DFT results

At the r2SCAN level, SrMgPd (#189) shows a Sr 4d partial density of states at the Fermi level per eV per Sr atom of 0.43 and a Pd 4d partial density of states at the Fermi level per eV per Pd atom of 0.089.
At the r2SCAN level, Ag2Zn3Ga (P-1) shows an Ag 4d partial density of states at the Fermi level per eV per Ag atom of 0.037, a Zn 3d partial density of states at the Fermi level per eV per Zn atom of 0.005, a Ga 4s partial density of states at the Fermi level per eV per Ga atom of 0.071 and a Ga 4p partial density of states at the Fermi level per eV per Ga atom of 0.33.
According to r2SCAN, Pt5Sn2 (P4/mmm) has a Pt 5d partial density of states at the Fermi level per eV per Pt atom of 0.17, a Sn 5s partial density of states at the Fermi level per eV per Sn atom of 0.017 and a Sn 5p partial density of states at the Fermi level per eV per Sn atom of 0.14.
According to r2SCAN, CoGaGe (Pnma) has a Co 3d partial density of states at the Fermi level per eV per Co atom of 1.08, a Ga 4s partial density of states at the Fermi level per eV per Ga atom of 0.077, a Ga 4p partial density of states at the Fermi level per eV per Ga atom of 0.25, a Ge 4s partial density of states at the Fermi level per eV per Ge atom of 0.076 and a Ge 4p partial density of states at the Fermi level per eV per Ge atom of 0.30.
At the r2SCAN level, AgRhIrO6 (P-31c) shows an Ag 4d partial density of states at the Fermi level per eV per Ag atom of 0.53, a Rh 4d partial density of states at the Fermi level per eV per Rh atom of 1.18, an Ir 5d partial density of states at the Fermi level per eV per Ir atom of 0.81 and an O 2p partial density of states at the Fermi level per eV per O atom of 0.41.
According to r2SCAN, YNi2Ga2 (I4/mmm) has an Y 4d partial density of states at the Fermi level per eV per Y atom of 0.71, a Ni 3d partial density of states at the Fermi level per eV per Ni atom of 0.60, a Ga 4s partial density of states at the Fermi level per eV per Ga atom of 0.044 and a Ga 4p partial density of states at the Fermi level per eV per Ga atom of 0.40.
At the r2SCAN level, Ba₂CaAl₂Ge₂ (#71) shows a Ba 5d partial density of states at the Fermi level per eV per Ba atom of 0.44, a Ca 3d partial density of states at the Fermi level per eV per Ca atom of 0.38, an Al 3p partial density of states at the Fermi level per eV per Al atom of 0.22, a Ge 4s partial density of states at the Fermi level per eV per Ge atom of 0.005 and a Ge 4p partial density of states at the Fermi level per eV per Ge atom of 0.096.
At the r2SCAN level, Ce₃NdPm₂N₆ (#12) shows a Ce 5d partial density of states at the Fermi level per eV per Ce atom of 0.17, a Ce 4f partial density of states at the Fermi level per eV per Ce atom of 1.52, a Nd 5d partial density of states at the Fermi level per eV per Nd atom of 0.33, a Pm 5d partial density of states at the Fermi level per eV per Pm atom of 0.31 and a N 2p partial density of states at the Fermi level per eV per N atom of 0.034.
At the r2SCAN level, Cu₆Zn (#148) shows a Cu 3d partial density of states at the Fermi level per eV per Cu atom of 0.10 and a Zn 3d partial density of states at the Fermi level per eV per Zn atom of 0.008.
At the r2SCAN level, ZrPt₉Zn₂ (#123) shows a Zr 4d partial density of states at the Fermi level per eV per Zr atom of 0.32, a Pt 5d partial density of states at the Fermi level per eV per Pt atom of 0.75 and a Zn 3d partial density of states at the Fermi level per eV per Zn atom of 0.012.
According to r2SCAN, Rh₃PtGe₂ (#26) has a Rh 4d partial density of states at the Fermi level per eV per Rh atom of 0.99, a Pt 5d partial density of states at the Fermi level per eV per Pt atom of 0.49, a Ge 4s partial density of states at the Fermi level per eV per Ge atom of 0.039 and a Ge 4p partial density of states at the Fermi level per eV per Ge atom of 0.18.
At the r2SCAN level, Ca₄Ni₂CuC₅ (#12) shows a Ca 3d partial density of states at the Fermi level per eV per Ca atom of 0.19, a Ni 3d partial density of states at the Fermi level per eV per Ni atom of 0.13, a Cu 3d partial density of states at the Fermi level per eV per Cu atom of 0.078 and a C 2p partial density of states at the Fermi level per eV per C atom of 0.11.
At the r2SCAN level, Y2SnN (R-3m) shows an Y 4d partial density of states at the Fermi level per eV per Y atom of 0.41, a Sn 5s partial density of states at the Fermi level per eV per Sn atom of 0.014, a Sn 5p partial density of states at the Fermi level per eV per Sn atom of 0.17 and a N 2p partial density of states at the Fermi level per eV per N atom of 0.028.
According to r2SCAN, Nb₄AlC₂As (#187) has a Nb 4d partial density of states at the Fermi level per eV per Nb atom of 0.58, an Al 3p partial density of states at the Fermi level per eV per Al atom of 0.16, a C 2p partial density of states at the Fermi level per eV per C atom of 0.089, an As 4s partial density of states at the Fermi level per eV per As atom of 0.051 and an As 4p partial density of states at the Fermi level per eV per As atom of 0.11.
According to r2SCAN, EuIrGe₃ (#107) has a Eu 5d partial density of states at the Fermi level per eV per Eu atom of 0.22, a Eu 4f partial density of states at the Fermi level per eV per Eu atom of 0.88, an Ir 5d partial density of states at the Fermi level per eV per Ir atom of 0.34, a Ge 4s partial density of states at the Fermi level per eV per Ge atom of 0.044 and a Ge 4p partial density of states at the Fermi level per eV per Ge atom of 0.21.
According to r2SCAN+rVV10, La₃P₂Te (#164) has a La 5d partial density of states at the Fermi level per eV per La atom of 0.41, a La 4f partial density of states at the Fermi level per eV per La atom of 0.049, a P 3p partial density of states at the Fermi level per eV per P atom of 0.039, a Te 5s partial density of states at the Fermi level per eV per Te atom of 0.001 and a Te 5p partial density of states at the Fermi level per eV per Te atom of 0.045.
According to r2SCAN, Y6Ir2Ge (Immm) has an Y 4d partial density of states at the Fermi level per eV per Y atom of 0.55, an Ir 5d partial density of states at the Fermi level per eV per Ir atom of 0.16, a Ge 4s partial density of states at the Fermi level per eV per Ge atom of 0.030 and a Ge 4p partial density of states at the Fermi level per eV per Ge atom of 0.10.
At the r2SCAN level, YPd₇Si₂ (#139) shows an Y 4d partial density of states at the Fermi level per eV per Y atom of 0.26, a Pd 4d partial density of states at the Fermi level per eV per Pd atom of 0.13 and a Si 3p partial density of states at the Fermi level per eV per Si atom of 0.32.
According to r2SCAN, SrGa2Al2 (I4/mmm) has a Sr 4d partial density of states at the Fermi level per eV per Sr atom of 0.22, a Ga 4s partial density of states at the Fermi level per eV per Ga atom of 0.071, a Ga 4p partial density of states at the Fermi level per eV per Ga atom of 0.22 and an Al 3p partial density of states at the Fermi level per eV per Al atom of 0.15.
According to r2SCAN+rVV10, Zn2AuTe3 (Cc) has a Zn 3d partial density of states at the Fermi level per eV per Zn atom of 0.017, an Au 5d partial density of states at the Fermi level per eV per Au atom of 0.38, a Te 5s partial density of states at the Fermi level per eV per Te atom of 0.007 and a Te 5p partial density of states at the Fermi level per eV per Te atom of 0.58.
According to r2SCAN, Sr₂CaBiO₆ (#12) has a Sr 4d partial density of states at the Fermi level per eV per Sr atom of 0.046, a Ca 3d partial density of states at the Fermi level per eV per Ca atom of 0.045, a Bi 6s partial density of states at the Fermi level per eV per Bi atom of 0.001, a Bi 6p partial density of states at the Fermi level per eV per Bi atom of 0.006 and an O 2p partial density of states at the Fermi level per eV per O atom of 0.90.
According to r2SCAN, Ba₃Au₃Ga₂ (#63) has a Ba 5d partial density of states at the Fermi level per eV per Ba atom of 0.74, an Au 5d partial density of states at the Fermi level per eV per Au atom of 0.080, a Ga 4s partial density of states at the Fermi level per eV per Ga atom of 0.050 and a Ga 4p partial density of states at the Fermi level per eV per Ga atom of 0.74.
According to r2SCAN, Sc₅N₄ (#166) has a Sc 3d partial density of states at the Fermi level per eV per Sc atom of 0.45 and a N 2p partial density of states at the Fermi level per eV per N atom of 0.037.
At the r2SCAN level, Cu₁₃Fe₂Ge₂S₁₆ (#215) shows a Cu 3d partial density of states at the Fermi level per eV per Cu atom of 0.41, a Fe 3d partial density of states at the Fermi level per eV per Fe atom of 0.15, a Ge 4s partial density of states at the Fermi level per eV per Ge atom of 0.005, a Ge 4p partial density of states at the Fermi level per eV per Ge atom of 0.020 and a S 3p partial density of states at the Fermi level per eV per S atom of 0.40.